DFT results

When Si on C's site at the Si core of the 90° Shockley partial in SiC (space group F-43m) (Burgers vector 1/6⟨112⟩, line along ⟨110⟩, glide plane (111), core structure: glide set, with the double-period reconstruction, one defect per 12.3 Å of line) is calculated with DFT (r2SCAN), the d_NN(Si) at the dislocation core, q = 0 is 2.19 Å, the Löwdin atomic charge of Si at the dislocation core (defect charge state 0) is -0.23 e, the distance r from the core center, most stable site, charge state 0 is 3.1 Å and the excess Voronoi volume of its most stable site in the clean dislocation core, for charge state 0 is 11.9 %.